DFT results

compound & system & functional & remark & ⁶⁷Zn isotropic hf coupling [MHz] & smallest-magnitude principal value of the ⁶⁷Zn hyperfine tensor [MHz] & ⁶⁷Zn hyperfine coupling A$_{yy}$ (intermediate-magnitude principal value) [MHz] & principal ⁶⁷Zn hyperfine coupling constant of largest magnitude [MHz] \\
\hline
amorphous oxide with a metal composition of In:Ga:Zn = 1:3:6 & Zn atom (neighbours O at 2.00, 2.01 and 2.04 Å; H at 1.69 Å; nearest metal Zn at 2.85 Å; 1.69 Å from the defect) at an O vacancy holding one H (charge 0; as H on metal; the missing O was bonded to 1 Ga and 3 Zn; nearest metals Zn at 1.6 Å, Ga at 1.8 Å, Zn at 2.2 Å, Zn at 2.7 Å and Zn at 3.5 Å) & LAK on r2SCAN geometries & not checked against measurements; a learned potential made the glass; the isotropic part lacks core polarization; this form is never the stable one in HSE06 & 16.2 & 13.7 & 15.0 & 19.9 \\
a-Ga-Zn-O (cation ratio Ga:Zn = 1:1) & Zn atom (neighbours O at 1.95, 1.95 and 2.04 Å; H at 1.58 Å; nearest metal Ga at 2.71 Å; 1.58 Å from the defect) at an O vacancy holding one H (charge 0; as H on metal; the missing O was bonded to 1 Ga and 3 Zn; nearest metals Zn at 1.8 Å, Ga at 1.9 Å, Zn at 1.9 Å, Zn at 2.0 Å and Zn at 3.7 Å) & r2SCAN meta-GGA & not checked against measurements; a learned potential made the glass; it may ionize in a larger cell; the isotropic part lacks core polarization; this form is never the stable one in HSE06 & 51.9 & 48.5 & 49.9 & 57.3 \\
InGaZnO$_4$ (amorphous, low density, 5.53 g/cm³) & Zn atom (neighbours O at 1.94, 1.95, 2.02 and 2.06 Å; nearest metal Ga at 3.03 Å; 3.72 Å from the defect) at an O vacancy holding one H (charge 0; as H on metal; the missing O was bonded to 4 In; nearest metals In at 2.2 Å, In at 2.3 Å, In at 2.6 Å, In at 2.7 Å and Ga at 3.6 Å) & r2SCAN meta-GGA & not checked against measurements; a learned potential made the glass; the isotropic part lacks core polarization; this form is never the stable one in HSE06 & 13.0 & 12.0 & 12.3 & 14.7 \\
a-Ga-Zn-O (cation ratio Ga:Zn = 2:1) & Zn atom (neighbours O at 1.91, 1.94, 1.98 and 2.02 Å; nearest metal Zn at 2.94 Å; 4.19 Å from the defect) at an O vacancy (charge +1; the missing O was bonded to 2 Ga and 2 Zn; nearest metals Zn at 1.8 Å, Zn at 1.8 Å, Ga at 2.1 Å, Ga at 2.4 Å and Ga at 3.5 Å) & HSE06 on r2SCAN geometries & not checked against measurements; a learned potential made the glass; the isotropic part lacks core polarization; this form is never the stable one in HSE06 & 24.6 & 23.7 & 23.9 & 26.1 \\
a-In-Zn-O (cation ratio In:Zn = 1:2) & Zn atom (neighbours O at 1.92, 1.98 and 1.99 Å; H at 1.63 Å; nearest metal Zn at 2.71 Å; 1.63 Å from the defect) at an O vacancy holding one H (charge 0; as H on metal; the missing O was bonded to 1 In and 3 Zn; nearest metals Zn at 2.0 Å, Zn at 2.3 Å, Zn at 2.3 Å, In at 2.4 Å and Zn at 2.7 Å) & r2SCAN meta-GGA & not checked against measurements; a learned potential made the glass; it may ionize in a larger cell; the isotropic part lacks core polarization; this form is never the stable one in HSE06 & 14.3 & 12.9 & 13.3 & 16.7 \\
amorphous oxide with a metal composition of In:Ga:Zn = 1:3:2 & Zn atom (neighbours O at 1.86 and 1.89 Å; nearest metal Ga at 2.79 Å; 1.39 Å from the defect) at an O vacancy with one H 3.9 Å away (charge 0; as H on metal; the missing O was bonded to 2 Ga and 1 Zn; the metals nearest to the vacant site are Zn at 1.4 Å, Ga at 1.9 Å, Ga at 2.3 Å, Zn at 3.1 Å and Zn at 3.7 Å) & r2SCAN meta-GGA & not checked against measurements; a learned potential made the glass; the isotropic part lacks core polarization; this form is never the stable one in HSE06 & 178 & 164 & 172 & 197 \\
amorphous oxide with a metal composition of In:Ga:Zn = 1:2:1 & Zn atom (neighbours O at 2.01, 2.04 and 2.13 Å; H at 1.76 Å; nearest metal Ga at 2.69 Å; 1.72 Å from the defect) at an O vacancy holding one H (charge 0; as H on metal; the missing O was bonded to 2 Ga and 1 Zn; nearest metals Zn at 1.7 Å, Ga at 1.9 Å, Ga at 1.9 Å, Ga at 3.1 Å and Zn at 3.3 Å) & HSE06 on r2SCAN geometries & not checked against measurements; a learned potential made the glass; it may ionize in a larger cell; the isotropic part lacks core polarization; this form is never the stable one in HSE06 & 155 & 146 & 148 & 170 \\
a-Ga-Zn-O (cation ratio Ga:Zn = 1:2) & Zn atom (neighbours O at 1.94, 2.02 and 2.04 Å; nearest metal Zn at 2.61 Å; 2.03 Å from the defect) with the most spin in its sphere at an O vacancy holding one H (charge 0; as H on metal; the missing O was bonded to 1 Ga and 3 Zn; nearest metals Ga at 2.0 Å, Zn at 2.0 Å, Zn at 2.3 Å, Zn at 2.4 Å and Ga at 3.6 Å) & LAK on r2SCAN geometries & not checked against measurements; a learned potential made the glass; the isotropic part lacks core polarization; this form is never the stable one in HSE06 & 379 & 365 & 365 & 405 \\
amorphous oxide with a metal composition of In:Ga:Zn = 1:1:4 & Zn atom (neighbours O at 1.88, 1.89 and 1.91 Å; nearest metal Zn at 2.87 Å; 2.3 Å from the defect) at an O vacancy holding one H (charge 0; as H on metal; the missing O was bonded to 1 Ga and 2 Zn; nearest metals Ga at 1.9 Å, Zn at 2.0 Å, Zn at 2.3 Å, In at 2.8 Å and Zn at 3.5 Å) & HSE06 on r2SCAN geometries & not checked against measurements; a learned potential made the glass; it may ionize in a larger cell; the isotropic part lacks core polarization; this form is never the stable one in HSE06 & 14.5 & 13.1 & 13.6 & 16.8 \\